Calculated properties

| Formula | System | Theory | Remark | Barrier to hop into a neighbouring Ir vacancy [eV] |
|---|---|---|---|---|
| substitutional Mo on the Ir site in amorphous Ir45Ta55 | sample mean, one value per site | r²SCAN | not checked against measurements; a learned potential made the glass; some hops end in hardly any well; only 2 sites gave a value; sites were chosen for an easy hop of the host's atom | 0.71 |